DFT results

## trigonal Bi$_2$Mg$_4$O$_9$ (space group #165)
HSE results
calculated band gap: 2.9 eV

## hexagonal TiVGaN (space group #186)
GGA-PBEsol results
calculated band gap: 0.0 eV

## hexagonal SrYSi$_4$N$_7$ (space group #186)
DD-r2SCANH with spin-orbit coupling results
calculated band gap: 5.0 eV

## PtS (space group P42/mmc)
DD-r2SCANH with spin-orbit coupling results
calculated band gap: 1.3 eV
experimental value: band gap = 0.64 eV (thermal gap)

## Cu2CdGeTe3S (space group Cm)
r2SCAN+rVV10 results
calculated band gap: 0.2 eV

## orthorhombic ordered GeTe$_{0.25}$Se$_{0.75}$ (space group #31)
HSE results
calculated band gap: 0.9 eV

## Bi3SbS6 (space group P21/m)
HSE results
calculated band gap: 1.5 eV

## orthorhombic ordered Sc$_{0.5}$Ga$_{0.5}$N (space group #26)
HSE results
calculated band gap: 3.7 eV